Computed values

r2SCAN meta-GGA gives Ti6Co5Ir (Immm) (-1% uniaxial strain along [010]) a DOS near EF (about ±0.4 eV) of 0.639 states/eV per atom, a spin polarisation near the Fermi level of 64.96 %, a max. atomic spin moment ms of 1.461 Bohr magnetons, a total energy per atom referenced to zero strain of 0.912 meV atom⁻¹ and a uniaxial stress σ (positive in tension) of -2.193 GPa.
DFT (PBEsol) gives Ti6CoAu (I4/mmm) (remark: without LO-TO splitting) a highest Γ-point phonon frequency of 291 cm-1.
r2SCAN meta-GGA gives tetragonal lanthanum iridium oxide (La2IrO5) (I4/m) (ε_biax = +1.6% in the (100) plane) a length of lattice vector c of 5.790 Å, a ρ_calc of 7.572 g/cm^3, an average nearest-neighbor distance ⟨dNN⟩ of 2.109 Å, a min. Ir–1NN distance of 1.927 Å, a distance from iridium to the furthest atom in its first coordination sphere of 1.941 Å and an εzz (z normal to the (100) plane) of -1.194 %.
r2SCAN meta-GGA predicts that GeSi2 (P-3m1) has an a of 3.881 Å, a length of lattice vector c of 19.26 Å, a ρ_calc of 3.406 g/cm^3 and an average nearest-neighbor distance ⟨dNN⟩ of 2.378 Å.
r2SCAN meta-GGA gives triclinic In4AuIrCaSr (P1) (ε_biax = +1% in the (001) plane) a mean atomic volume of 24.2 Å³/atom.
r2SCAN+rVV10 gives triclinic Fe2La2SiGe3 (P-1) a DOS near EF (about ±0.4 eV) of 0.548 states/eV per atom.
WC predicts that trigonal magnesium manganese bromide (MgMnBr6) (P312) (remark: doubtful) has a hole effective mass (harmonic mean over directions) of 0.589 mₑ.
WC predicts that trigonal barium strontium rhodium oxide (Ba3SrRh2O9) (P-3m1) (at p = 6 GPa) has a net magnetic moment μ of 0.27 μB per atom.
HSE06 hybrid DFT gives orthorhombic silver neptunium oxide (Ag3NpO4) (Fmmm) a max. atomic spin moment ms of 1.750 Bohr magnetons.
DFT (PBEsol) gives monoclinic chromium cobalt telluride (CrCo2Te4) (C2/m) (same cell size and shape as CrRh2Te4) a calculated band gap of 0.00 eV.
r2SCAN meta-GGA predicts that Nb5B6 (Cmmm) (-0.8% biaxial strain in the (100) plane) has an a of 3.168 Å, a b of 22.61 Å, a length of lattice vector c of 3.277 Å, a ρ_calc of 7.489 g/cm^3, an average nearest-neighbor distance ⟨dNN⟩ of 2.093 Å and a min. B–1NN distance of 1.791 Å.
HSE12s gives tetragonal Co3AgAl4 intermetallic (P4/mmm) (at p = 3 GPa) a calculated band gap of 0.00 eV.
DFT (PBEsol) gives monoclinic Fe3Mn3Pt2Ni2 intermetallic (Pm) a mean atomic volume of 12.1 Å³/atom.
r2SCAN meta-GGA gives monoclinic scandium gallium tin oxide (Sc2Ga2SnO8) (C2/m) (remark: doubtful) a hole effective mass (harmonic mean over directions) of 3.423 mₑ.
PBEsol+D3(BJ) gives BiF3 (P63/mmc) (at 10 GPa) a calculated direct band gap of 5.496 eV.
DFT-LDA predicts that In2CuMnS4 (Amm2) has a ΔEf of -0.49 eV atom⁻¹.
HSE06 hybrid DFT gives orthorhombic TiPt3Ag2 intermetallic (Cmmm) a ΔEf of -0.48 eV atom⁻¹.
rVV10 predicts that C7H4F2Se (P21/m) (at 1 GPa) (remark: doubtful: the cell isn't fully relaxed) has a lowest ω_opt(Γ) (< 0 if imaginary) of 24.22 cm-1.
PET-OMAD-S (machine-learned potential) gives trigonal hafnium vanadium lead carbide (HfV3Pb2C2) (P3m1) a C44 of 62.05 GPa, a polycrystalline Poisson's ratio ν (Hill average) of 0.281, a polycrystalline longitudinal sound velocity of 4.524 km s⁻¹, a vt (polycrystal) of 2.498 km s⁻¹ and a θD from elastic constants of 338.1 K.
evGW@r2SCAN gives monoclinic In2Ba3As2P2 (Cm) (ε_biax = +0.75% in the (001) plane) a calculated band gap of 0.81 eV.
DFT-LDA gives monoclinic C7H8S (P2_1) (ε_biax = +2.4% in the (010) plane) a hole effective mass (harmonic mean over directions) of 5.082 mₑ.
B3LYP predicts that monoclinic C4O2S4 (P2_1/c) has a calculated band gap of 3.96 eV.
PET-MAD-S 1.6 (machine-learned potential) predicts that monoclinic Ge3Sn2SiN8 (Pm) has a polycrystalline shear modulus in the Voigt-Reuss-Hill approximation of 60.83 GPa, an E_VRH of 159.1 GPa, a polycrystalline Poisson's ratio ν (Hill average) of 0.308, a Vickers hardness HV from an empirical formula of 9.186 GPa, a polycrystalline longitudinal sound velocity of 6.425 km s⁻¹ and a vt (polycrystal) of 3.385 km s⁻¹.
B3LYP predicts that tetragonal CI4 (I-42m) (under uniaxial strain of -1.6% in the [110] direction) has a calculated direct band gap of 2.424 eV.